Crystal; Symmetry; System; Functional; Remark; Result
La2PtZn3Ga4; P-4m2; neutral Zn-on-La antisite, 30-atom cell, from the pure elements; DFT-PBEsol; -; ΔEf 3.61 eV
RuIrS4; P21/c; -; hybrid DFT (HSE06); doubtful: it includes the strain energy of another functional's geometry; formation enthalpy -0.56 eV atom⁻¹
double perovskite Ba2MgUO6; -; Sr dopant on a Ba site, 1 in 8; DFT-PBEsol; -; substitution energy E_sub 0.29 eV
Pt4Sn; Imma; (001) surface, 14.7 Å film; DFT-PBEsol; -; calculated band gap 0.00 eV
ScHf5C6; -; (010) film, about 10 Å thick ({110} on the underlying cubic axes), with Ta for the outermost Hf; SCAN+rVV10; -; workfunction 4.58 eV
NaCdSb; P4/nmm; Al dopant on a Cd site, 1 in 8; hybrid DFT (HSE06); doubtful: it includes the strain energy of another functional's geometry; substitution energy E_sub 0.65 eV
W3SeO12; C2; -; DFT (r2SCAN); -; "average distance from Se to its 6 nearest neighbors 1.817 Å; average distance from W to its 6 nearest neighbors 1.914 Å"
K2ZrTaO6; Fm-3m; neutral Zr vacancy, 40-atom cell; r²SCAN+SOC; -; density of states within about 0.4 eV of the Fermi energy 0.763 states/eV per atom
La2Pd3TiSn4; C222; Bi substituting for Sn (site 2 of 3), 1 in 12; vdW-DF2; -; density of states within about 0.4 eV of the Fermi energy 0.606 states/eV per atom
BaMo2F8; Immm; (010) surface, 12.5 Å film; hybrid DFT (HSE06); not the ground state; CBM depth below vacuum 3.04 eV
Ga7As5Sb2; Cm; neutral As-on-Ga antisite defect (site 2 of 7), 42-atom cell, from the pure elements; DFT-PBEsol; -; ΔEf 1.90 eV
WMo2Ge4Si2; Fmm2; -; DFT (r2SCAN); -; density of states within about 0.4 eV of the Fermi energy 0.163 states/eV per atom
Ti3Fe3AsP2; P-62m; -; MACE-MPA-0 (machine-learned potential); -; compression modulus 191 GPa
Sr2NF; Fd-3m; (001) surface, 5.3 Å film; vdW-DF2; -; ionization energy 2.82 eV
In4Ga2P3As3; Pm; Si dopant on a Ga site (next to 1 As and 3 P), 1 in 4; hybrid DFT (HSE06); doubtful: it includes the strain energy of another functional's geometry; substitution energy E_sub 1.71 eV
ZrTiNb2N4; P3m1; -; DFT-PBEsol; -; formation enthalpy -1.56 eV atom⁻¹
IrCo3Si2; Pmc21; neutral Si-on-Ir antisite defect, 24-atom cell; DFT-PBEsol; -; "density of states within about 0.4 eV of the Fermi energy 0.767 states/eV per atom; spin polarization P close to the Fermi level -7.34 %; total magnetic moment per cell 2.527 μ_B; largest single-site spin moment (m_max) 0.439 μ_B"
elpasolite Cs2NaLaBr6; Fm-3m; -; DFT (r2SCAN); -; atomic volume 38.9 Å³/atom
VTe4; -; Mn dopant on a vanadium site in a sheet, 1 in 4; PBEsol+DMFT; -; "largest long-lived d-shell local moment in the paramagnetic state 4.555 μ_B; maximum short-time (τ = 0) d-shell moment 4.615 μ_B"
ordered In0.5Al0.5Se; I4/mcm; -; MACE-MPA-0 (machine-learned potential); -; min. optical phonon freq. at Γ (imag. as negative) 19.78 cm-1
NiAl8; I4/mmm; neutral Al vacancy defect (next to 11 Al and 1 Ni), 27-atom cell, Ni-rich; hybrid DFT (HSE06); doubtful: it includes the strain energy of another functional's geometry; ΔEf 0.71 eV
Cr2TeO6; P42/mnm; (001) surface, 9.1 Å film; hybrid DFT (HSE06); doubtful: the cell's symmetry or starting geometry may have kept it from a lower structure; magnetic moment 0.44 μB/atom
PtNi3; R-3m; (10-10) surface, 6.0 Å film; HISS; doubtful: it includes the strain energy of another functional's geometry; surface energy γ 1.67 J m-2
Sn2TiSe6; P-31m; -; DFT (LDA); doubtful: it includes the strain energy of another functional's geometry; formation enthalpy -0.52 eV atom⁻¹